First-principles data

According to r²SCAN+rVV10, the (11-20) surface of Tl (P63/mmc) has a γ_surf of 0.54 J m-2. In the lab, Tl (phase not stated) shows a mean surface energy of 0.562 J/m² (525 to 559 K). According to r²SCAN, the (022̄1) Fe₉Zr₂Er surface (R3̄m) has a γ_surf of 2.20 J m-2. At the r²SCAN level, the (103) Hg₃Ti₅ surface (P4/mmm) shows a γ_surf of 1.55 J m-2. According to r²SCAN, the (100) surface of ErPO4 (I41/amd) has a γ_surf of 0.80 J m-2. According to r²SCAN, the (112̄1) Fe2P-type Pt₂Ge surface (P6̄2m) has a γ_surf of 1.22 J m-2. According to r²SCAN, the (21-1) surface of Ti5O (C2/c) has a γ_surf of 2.29 J m-2. According to r²SCAN, the (112̄0) bismuth arsenide surface (R3m) has a γ_surf of 0.58 J m-2. According to r²SCAN, the (211̄) MoVTi₃ surface (P2₁/m) has a γ_surf of 2.13 J m-2. At the r²SCAN level, the (101) NbTi₄SiSb₂ surface (I4/mcm) shows a γ_surf of 1.62 J m-2. At the r²SCAN+rVV10 level, the (131̄) CrCuAs₂Se₆ surface (C2) (remark: perhaps lowered by a distortion) shows a γ_surf of 0.36 J m-2. According to r²SCAN, the (103) t-hafnium dioxide surface has a γ_surf of 1.35 J m-2. According to r²SCAN, the (010) V₃Zr₂Si₄ surface (Pnma) has a γ_surf of 2.12 J m-2. According to r²SCAN, the (202̄1) Mn₆Si₂B surface (P6̄2m) has a γ_surf of 1.95 J m-2. According to r²SCAN, the (110) InEr₃S₆ surface (Cmc2₁) has a γ_surf of 0.55 J m-2. According to r²SCAN, the (311̄) Rh₃Ca₂Si₅ surface (C2/c) has a γ_surf of 1.37 J m-2. At the r²SCAN level, the (210) SrH₂O surface (P4/nmm) shows a γ_surf of 0.50 J m-2. According to r²SCAN, the (110) NiW surface (P2₁/m) (no spin) has a γ_surf of 3.08 J m-2. According to r²SCAN+rVV10, the (100) Cu₂SeBr surface (I4̄2d) has a γ_surf of 0.39 J m-2. According to r²SCAN, the (101) IrMnSi surface (Pnma) has a γ_surf of 1.90 J m-2. According to r²SCAN+rVV10, the (101) Cd₂HgTe₃ surface (Cc) has a γ_surf of 0.33 J m-2. At the r²SCAN level, the (001) surface of In31RhTe16S32 (Cm) (remark: may be polar) shows a γ_surf of 0.45 J m-2. According to r²SCAN, the (112̄4) BeHfSi surface (P6₃/mmc) has a γ_surf of 2.19 J m-2. According to r²SCAN, the (100) surface of Ti2NbZn (Fm-3m) has a γ_surf of 2.07 J m-2. At the r²SCAN level, the (101) MnZrSi surface (Pnma) shows a γ_surf of 2.20 J m-2.